Al3Fe4Si [P4/mmm] was studied in LDA, where its density of states within about 0.4 eV of the Fermi level equals 1.046 states/eV per atom, its spin polarisation near the Fermi level equals -28.44 % and its largest spin moment on one atom equals 0.597 μB.
FePTa4 [P4/mcc] was studied in MS0, where its density of states within about 0.4 eV of the Fermi level equals 0.754 states/eV per atom.
Within MACE-MPA-0 (machine-learned potential), PdPtB [P2/m] (2 + 2 superlattice) (remark: doubtful: it relaxed to a cell whose proportions differ from the given one's by over 8%) is found to have a shear modulus (Hill average) of 36.83 GPa, a Young's modulus (Hill average) of 104.1 GPa, a Poisson's ratio (Hill average) of 0.413, a longitudinal speed of sound in a polycrystal of 4.374 km/s, a transverse speed of sound in a polycrystal of 1.682 km/s and an elastic Debye temperature of 239.8 K.
Within PET-MAD-S 1.6 (machine-learned potential), Al2InNP2 [P3m1] is found to have an elastic constant C44 of 40.16 GPa, a highest zone-centre vibration of the computed cell of 693.0 cm⁻¹, a Poisson's ratio (Hill average) of 0.279, a Vickers hardness (empirical estimate) of 7.358 GPa, a longitudinal speed of sound in a polycrystal of 6.611 km/s and a transverse speed of sound in a polycrystal of 3.660 km/s.
Within PBEsol, Ag2ScInS4 [P2221] (2 + 2 superlattice) is found to have a volume of 23.5 Å³ per atom.
Co4MoPt [F-43m] was studied in r²SCAN (remark: doubtful), where its lattice constant a equals 6.652 Å, its density equals 11.89 g/cm³, its mean distance to the nearest neighbour equals 2.482 Å and its mean distance from Mo to its 16 nearest neighbours equals 2.788 Å.
Cu5Sn [R32] was studied in r²SCAN, where its volume equals 13.1 Å³ per atom.
Within MACE-MPA-0 (machine-learned potential), AsCuSSi [R3m] is found to have a formation energy of -0.28 eV per atom.
A sheet of HfSSe (parallel-stacked bilayer, Se on top of Hf) was studied in rev-vdW-DF2 (remark: doubtful), where its electron affinity equals 5.21 eV.
Within PET-OMat-S (machine-learned potential), Au2In3 [P-3m1] is found to have an elastic constant C44 of 4.98 GPa, a highest zone-centre vibration of the computed cell of 126.8 cm⁻¹, a Poisson's ratio (Hill average) of 0.426, a longitudinal speed of sound in a polycrystal of 2.454 km/s, a transverse speed of sound in a polycrystal of 0.881 km/s and an elastic Debye temperature of 102.6 K.
AlCoSi [P4/nmm] was studied in WC, where its density of states within about 0.4 eV of the Fermi level equals 0.514 states/eV per atom.
Within r²SCAN+rVV10, F2RbTl [Pmmn] (2/2 superlattice) (remark: doubtful) is found to have a mean electron effective mass of 0.53 electron masses.